Calculated properties

Within DFT (PBEsol), In2GaAlSb4 (P-4m2, tetragonal) is found to have a volume of 31.4 Å³/atom. TaNbCN (P3m1, trigonal) was studied in MACE-MPA-0 (machine-learned potential), where its volume equals 11.3 Å³/atom.